First-principles data

A substitutional aluminum atom adjacent to a silicon vacancy in diamond cubic Si in Fd-3m (charge -2, spin 1/2, about C2h symmetry, nucleus: Si with 4 Si at 2.35 to 2.36 Å, 3.98 Å from the atom with the most spin, mean of 4 alike) was studied in HSE06 (remark: the isotropic part lacks core polarization), where its ²⁹Si A-tensor principal component of least magnitude equals -5.21 MHz, its ²⁹Si hyperfine parameter A2 (principal values ordered by magnitude) equals -5.42 MHz and its ²⁹Si HF tensor principal value Aii (largest in magnitude) equals -12.5 MHz.